Calculations on TiPt2Se4Te2 (P-3m1) with rVV10 yield a lowest zone-center optical phonon frequency (negative if imaginary) of 25.61 cm-1.

Calculations on thorium(IV) phosphide (R-3m) with PBEsol yield a lowest zone-center optical phonon frequency (negative if imaginary) of 65.22 cm-1.

Calculations on Al2Te5 (Cmc21) with r2SCAN+D3(BJ) yield a lowest zone-center optical phonon frequency (negative if imaginary) of 17.71 cm-1.

With r2SCAN, we obtain for Sc6CuAuIn4 (I4/mmm) (-3% biaxial strain parallel to (001)) a lowest zone-center optical phonon frequency (negative if imaginary) of 32.83 cm-1.

With SevenNet-0 (machine-learned potential), we obtain for ZnLaNi2As2 (P-3m1) a lowest zone-center optical phonon frequency (negative if imaginary) of 72.07 cm-1.

Calculations on Zr2SnS2Se4 (P3m1) (+2.4% strain along the [11-20] axis, no transverse cell relaxation) with rVV10 yield a lowest zone-center optical phonon frequency (negative if imaginary) of 19.92 cm-1.

With PET-OMat-S (machine-learned potential), we obtain for LiSr2NS (P4/mmm) a lowest zone-center optical phonon frequency (negative if imaginary) of 36.43 cm-1.

Calculations on YRhNiB2C (I-4m2) with SevenNet-l3i5 (machine-learned potential) yield a lowest zone-center optical phonon frequency (negative if imaginary) of 101.6 cm-1.

With PET-MAD-S 1.6 (machine-learned potential), we obtain for Ca2BiSb2 (Immm) (-1.2% biaxial strain parallel to (100)) a lowest zone-center optical phonon frequency (negative if imaginary) of 55.14 cm-1.

Calculations on molybdenum phosphide (P-6m2) (+1% biaxial strain parallel to (11-20)) with HISS yield a lowest zone-center optical phonon frequency (negative if imaginary) of 421.8 cm-1.

With PBEsol, we obtain for Pb3Zn2Te5 (I-4m2) a lowest zone-center optical phonon frequency (negative if imaginary) of -26.70 cm-1.

With PET-MAD-S 1.6 (machine-learned potential), we obtain for TiVWSi6 (Fmm2) a lowest zone-center optical phonon frequency (negative if imaginary) of 137.6 cm-1.